Task: estimate the AM05 result for In2GaBAs4 (I-4).
Answer: hole mass (harmonic mean over directions) 0.100 m_e

When unstrained Se (trigonal, P3121) is measured, the hole mass is 1.4 m_e (density-of-states).
Task: estimate the r2SCAN+D3(BJ) result for Se (P3121) (+1.5% uniaxial strain along [0001]) (remark: doubtful: it relaxed to a cell whose proportions differ from the given one's by over 8%).
Answer: hole mass (harmonic mean over directions) 0.378 m_e, energy relative to the unstrained cell 1.168 meV/atom and uniaxial stress, positive in tension 0.931 GPa

Task: estimate the r2SCAN+D4 result for InGaS2 (P-6m2).
Answer: hole mass (harmonic mean over directions) 0.406 m_e

Q: What does PBE give for Cd2SnGeO6 (R3)?
A: The hole mass (harmonic mean over directions) is 2.072 m_e.

Task: estimate the revPBE result for Li2PbO2 (C2/c) (remark: doubtful).
Answer: hole mass (harmonic mean over directions) 1.605 m_e

Task: estimate the PBE result for SnSi4C5 (I-4m2) (+1.5% biaxial strain in the (100) plane) (remark: doubtful).
Answer: hole mass (harmonic mean over directions) 0.528 m_e

Q: What does rSCAN give for Ba2ScTaO6 (Pmm2)?
A: The hole mass (harmonic mean over directions) is 1.637 m_e.

Q: What does PBEsol give for a sheet of BiSb5Se3Te6 (-1.5% uniaxial strain along a shortest lattice vector)?
A: The hole mass (harmonic mean over directions) is 0.223 m_e, the energy relative to the unstrained cell is 1.415 meV/atom and the uniaxial stress, positive in tension is -1.000 N/m.

Q: What does PBEsol give for CsRb5Au2Ge8 (Pmm2) (-0.8% biaxial strain in the (001) plane)?
A: The hole mass (harmonic mean over directions) is 0.475 m_e, the energy relative to the unstrained cell is 0.640 meV/atom and the mean in-plane stress, positive in tension is -0.312 GPa.

Q: What does PBEsol give for Hf2TiVO8 (Cm) (remark: doubtful)?
A: The hole mass (harmonic mean over directions) is 5.186 m_e.

Task: estimate the PBE result for AlGa3P4 (P-43m) (+2.4% biaxial strain in the (001) plane).
Answer: hole mass (harmonic mean over directions) 0.217 m_e, energy relative to the unstrained cell 9.407 meV/atom and mean in-plane stress, positive in tension 2.907 GPa

Q: What does PBEsol give for Ga2AlN3 (P3m1) (+3% biaxial strain in the (0001) plane, other dimensions held)?
A: The hole mass (harmonic mean over directions) is 0.453 m_e, the energy relative to the unstrained cell is 28.25 meV/atom and the mean in-plane stress, positive in tension is 12.93 GPa.

Q: What does PBE give for Li2Pt4BiAsO8 (P4mm)?
A: The hole mass (harmonic mean over directions) is 0.573 m_e.

Task: estimate the revPBE result for ScTaO4 (P-4m2).
Answer: hole mass (harmonic mean over directions) 1.219 m_e

Q: What does PBEsol give for RbLiTaNbO6 (R3m)?
A: The hole mass (harmonic mean over directions) is 1.564 m_e.

Task: estimate the PBE result for SnC (R3m) (+1.5% biaxial strain in the (0001) plane).
Answer: hole mass (harmonic mean over directions) 0.139 m_e, energy relative to the unstrained cell 6.782 meV/atom and mean in-plane stress, positive in tension 4.288 GPa